Within r2SCAN+D3(BJ)-ATM, a neutral B interstitial in NbMo15 in Pm-3m (32-atom cell, Nb-rich) is found to have an energy of formation of 1.81 eV.

Neutral W on the Ta site (site 1 of 2) in ordered TaW₀.₅Mo₀.₅S₄ in P3m1, No. 156 (vs. pure elements, 48 atoms/cell) was studied in rVV10, where its energy of formation equals 0.70 eV.

A neutral vacant S site in a sheet of germanium monosulfide (32-atom simulation cell, Ge-rich chemical potentials) was studied in PBEsol, where its energy of formation equals 1.75 eV.

A neutral vacant Sc site (site 2 of 3) in Sc₅TiAs₆ in C2/m, No. 12 (vs. pure elements, 36 atoms/cell) was studied in LDA (remark: doubtful: it includes the strain energy of another functional's geometry), where its energy of formation equals 4.80 eV.

Neutral Pt on the Zr site in ZrPtGa₂ in Pnma, No. 62 (vs. pure elements, 32 atoms/cell) was studied in PET-OMAD-S (machine-learned potential), where its energy of formation equals 2.20 eV.

A neutral vacant Sr site in BaSrPt in P3m1, No. 156 (vs. pure elements, 27 atoms/cell) was studied in r2SCAN, where its energy of formation equals 2.49 eV.

Within MACE-MPA-0 (machine-learned potential), neutral K on the Na site in ordered K₀.₅Na₀.₅LiS in P4mm, No. 99 (vs. pure elements, 24 atoms/cell) is found to have an energy of formation of -0.12 eV.

Within PBEsol, a neutral vacant Co site in Nb₂RhCo₂ in P4/mbm, No. 127 (vs. pure elements, 30 atoms/cell) is found to have an energy of formation of 0.80 eV.

Within PET-OMat-S (machine-learned potential), neutral S on the Se site (site 4 of 7) in ordered TiPtS₀.₅Se₃.₅ in P3m1, No. 156 (vs. pure elements, 36 atoms/cell) (remark: doubtful: it includes the strain energy of another functional's geometry) is found to have an energy of formation of -0.03 eV.

Neutral Nb on the Ge site in NbGeAs in P4/nmm, No. 129 (vs. pure elements, 24 atoms/cell) was studied in GAM (remark: doubtful: it includes the strain energy of another functional's geometry), where its energy of formation equals 2.60 eV.

Within r2SCAN, neutral Al on the Sn site in CdAl₂SnO₆ in R3, No. 146 (vs. pure elements, 40 atoms/cell) is found to have an energy of formation of -1.27 eV.

A neutral vacant Ag site in AgZn₂GaO₄ in I4̄2m, No. 121 (vs. pure elements, 32 atoms/cell) was studied in vdW-DF-C09 (remark: doubtful: it includes the strain energy of another functional's geometry), where its energy of formation equals 1.22 eV.

A neutral vacant Mg site in MgTiPd in P4/nmm, No. 129 (vs. pure elements, 54 atoms/cell) was studied in PBEsol (remark: doubtful), where its energy of formation equals 1.57 eV.

Neutral Hf on the Ta site in Hf₅Ta₂C₇ in P1̄, No. 2 (vs. pure elements, 28 atoms/cell) was studied in r2SCAN+D3(BJ)-ATM (remark: doubtful: it includes the strain energy of another functional's geometry), where its energy of formation equals -0.72 eV.

A neutral vacant Ag site (site 1 of 2) in Ag₂SiTe₃ in P2₁/c, No. 14 (vs. pure elements, 24 atoms/cell) was studied in r2SCAN, where its energy of formation equals 0.66 eV.

Within LDA, a neutral vacant Ga site (site 6 of 8) in ordered GaTe₀.₁₂₅Se₀.₇₅S₀.₁₂₅ in P3m1, No. 156 (vs. pure elements, 48 atoms/cell) (remark: doubtful: it includes the strain energy of another functional's geometry) is found to have an energy of formation of 1.34 eV.

Within PET-MAD-S 1.6 (machine-learned potential), a neutral S interstitial in NbW3S7Se in P3m1 (36-atom cell, from the pure elements) (remark: doubtful: it includes the strain energy of another functional's geometry) is found to have an energy of formation of 2.06 eV.

Within HSE06, a neutral N vacancy (5-fold site) in Zr5N5O2 in C2/m (36-atom cell, from the pure elements) (remark: doubtful: it includes the strain energy of another functional's geometry) is found to have an energy of formation of 3.32 eV.

Within r2SCAN, neutral interstitial Se in Co₄AgSe₈ in I4̄m2, No. 119 (vs. pure elements, 26 atoms/cell) is found to have an energy of formation of 0.78 eV.

A neutral vacant Ge site (site 2 of 5) in Sn₆Ge₅Si in P3m1, No. 156 (vs. pure elements, 36 atoms/cell) was studied in HSE06 (remark: doubtful: it includes the strain energy of another functional's geometry), where its energy of formation equals 0.64 eV.

A neutral Al vacancy (next to 3 As and 1 Sb) in Ga2AlAs2Sb in Pm (24-atom cell, from the pure elements) was studied in r2SCAN (remark: doubtful), where its energy of formation equals 3.34 eV.

Within PET-OMat-S (machine-learned potential), a neutral interstitial N atom in Pd₁₅CuIn₄ in P4/mmm, No. 123 (vs. pure elements, 40 atoms/cell) is found to have an energy of formation of 1.36 eV.

A neutral vacant Zn site (site 1 of 2) in ordered Mg₀.₁₂₅Cd₀.₁₂₅Zn₀.₇₅Se in P4̄m2, No. 115 (vs. pure elements, 32 atoms/cell) was studied in PBEsol, where its energy of formation equals 3.32 eV.

A neutral vacant Br site (site 3 of 4) in technetium tribromide in Pmmn, No. 59 (32-atom simulation cell, Br-rich chemical potentials) was studied in PET-OMat-S (machine-learned potential) (remark: doubtful: it includes the strain energy of another functional's geometry), where its energy of formation equals 2.16 eV.